PET-OMat-S (machine-learned potential) predicts that SnGe [P63mc, no. 186] (uniaxial strain ∥ [11-20]: +1.6%) has a lowest ω_opt(Γ) (< 0 if imaginary) of 32.82 cm-1.
AM05 predicts that SiC [R-3m, no. 166] (uniaxial strain ∥ [11-20]: +0.8%) has a lowest ω_opt(Γ) (< 0 if imaginary) of 192.6 cm-1.
GFN1-xTB (tight binding) predicts that Sn2Si2CGe3 [R3m, no. 160] has a lowest ω_opt(Γ) (< 0 if imaginary) of -47.82 cm-1.
PBE predicts that tetragonal HfO2 (at 2 GPa) has a lowest ω_opt(Γ) (< 0 if imaginary) of 61.97 cm-1, an average high-frequency dielectric constant of 5.035, a directionally averaged long-wavelength refractive index of 2.244 and a double refraction (ne − no) of -0.112. Experimentally, HfO2 (phase not stated) at ambient pressure has an electronic permittivity of 4 (from refractive index squared) and a refractive index of 1.95 (infrared).
PET-OMat-S (machine-learned potential) predicts that InGa4P2Sb3 [R3m, no. 160] has a lowest ω_opt(Γ) (< 0 if imaginary) of 32.30 cm-1.
GFN1-xTB (tight binding) predicts that GeC [P63/mmc] (remark: doubtful: it relaxed to a cell whose proportions differ from the given one's by over 8%) has a lowest ω_opt(Γ) (< 0 if imaginary) of 19.27 cm-1.
MACE-MPA-0+D3(BJ) (machine-learned potential) predicts that Al2B2N2AsP [P-6m2, no. 187] (shear strain of +3.6% between the [11-20] and [0001] directions) (remark: doubtful: it relaxed to a cell whose proportions differ from the given one's by over 8%) has a lowest ω_opt(Γ) (< 0 if imaginary) of -108.0 cm-1.
MACE-MPA-0 (machine-learned potential) predicts that KLaTi2O6 [I-42m] has a lowest ω_opt(Γ) (< 0 if imaginary) of -108.2 cm-1.
LDA predicts that gamma-InSe [R3m] has a lowest ω_opt(Γ) (< 0 if imaginary) of 39.24 cm-1.
PBEsol gives cubic Ba2YTaO6 a lowest ω_opt(Γ) (< 0 if imaginary) of -101.7 cm-1.
PBE predicts that w-BN has a lowest ω_opt(Γ) (< 0 if imaginary) of 472.2 cm-1 and an average high-frequency dielectric constant of 4.614. In experiments on BN (zincblende, F-43m), the electronic permittivity is 4.5.
SevenNet-0 (machine-learned potential) gives Sn7Si5 [Cm] a lowest ω_opt(Γ) (< 0 if imaginary) of 24.97 cm-1.